| crystal | space group | case | method | remark | phonon thermal conductivity parallel to the c-axis at T = 300 K [W/(m K)] |
|---|---|---|---|---|---|
| GaInZnO4 | #160 | iron-on-indium substitution (Fe(In)), ordered structure, charge state +2, 3 unpaired electrons, free-carrier scattering neglected, defect concentration 1 × 10²⁰ cm⁻³ | PBEsol (partly with r2SCAN force constants) + T-matrix and Boltzmann transport | the same calculation in r2SCAN missed its lab check on dopants that give free carriers; the defect's scattering is probably a little low; leaves out scattering by the defect's spin or reorientation; the change in the bonds probably reaches beyond the atoms calculated; the real, disordered material conducts heat much less well | 14.0 |